First-principles data

compound, symmetry, case, functional, result
Sr defect in Ga18In18N36 (layer thickness 10 nm), -, -, VASP (HSE06 on PBE+U geometries), energy level above the valence-band maximum (VBM) 0.8182 eV; capture barrier for electrons 0.0597 eV; log₁₀ τ_SRH -9.32 s
BaPdP, P63/mmc, -, r²SCAN, heat of formation -1.07 eV/atom
Si:Ga ([Ga] = 10^19.55 cm⁻³) grown at 1200 °C, -, -, "HSE (25% exact exchange in Si, 33% in Ge) defect energies with mass action", decimal logarithm of the hole number density per cubic centimetre 19.55; log10 dopant solubility [cm^-3] 20.06; supersaturation in energy terms -0.274 eV
calcium–oxygen defect pair in the Al9Ga27N36 lattice, -, -, VASP (PBE+U), energy level above the valence-band maximum (VBM) 0.4069 eV; log10 hole capture coefficient -6.75 cm³/s; electron radiative capture coefficient 1.80 10⁻¹³ cm³/s
Mo3GaB3, No. 63, -, r²SCAN+rVV10, heat of formation -0.44 eV/atom
Mo3Ge4Si2, No. 62, compare: mixture, RPBE against the same mixture, ΔE_RPBE vs. competing-phase mixture 6 meV per atom
pyrochlore Cd2Sb2O7, -, -, r²SCAN, heat of formation -1.55 eV/atom
CaTaB4, No. 191, -, "PBE, for its lowest face", γ_s 1.51 J/m2; WF 3.14 eV